low-density non-crystalline InGaZnO4 (mass density 5.24 g/cm³), O atom (bonded to 1 In, 1 Ga and 2 Zn; 3.52 Å from the defect) at an O vacancy with one H 2.3 Å away (charge +1; as H on metal; the missing O was bonded to 1 In, 1 Ga and 1 Zn; the metals nearest to the vacant site are In at 2.1 Å, Zn at 2.4 Å, Ga at 3.3 Å, In at 3.5 Å and Zn at 3.7 Å) by LAK on r2SCAN geometries (remark: such values missed their lab check; a learned potential made the glass; includes a lasting rearrangement of the glass) -> quadrupole coupling C_Q of ¹⁷O 2.60 MHz
fluorinated w-ZnO(10-10), 11.9 F nm⁻², surface O atom (bonded to 4 Zn; 1.7 Å below the adsorbate-free surface's top heavy atom) beside reacted HBr (split into Br (on Zn) and H (on O)), surface coverage 0.75 nm⁻² by r2SCAN ΔSCF on r2SCAN+rVV10 geometries (remark: its lab check passed, but had no case like this; the surface is metastable, as it has a lower form; other products may be lower) -> core-level O 1s binding energy (from the vacuum level of the adsorbate-free surface, calibrated to one measured line) 536.88 eV, core-level O 1s binding-energy shift (relative to the substrate's own line) -0.29 eV, initial-state part of the O 1s shift (relative to the substrate's own line) -0.59 eV, final-state (screening) part of the O 1s shift (relative to the substrate's own line) 0.30 eV